DFT results

ordered Cd0.5Zn0.5S (P-4m2) (+2.25% biaxial strain in the (001) plane) was studied in PBEsol (remark: without LO-TO splitting), where its highest Γ-point phonon frequency equals 295 1/cm. CoPd3GeSi3 (Pm) (+2% biaxial strain in the (001) plane) was studied in PBE, where its electronic density of states near the Fermi level (within about 0.2 eV) equals 0.309 states/eV per atom, its elastic strain energy equals 7.547 meV atom⁻¹ and its mean in-plane normal stress in the tension-positive convention equals 4.012 GPa.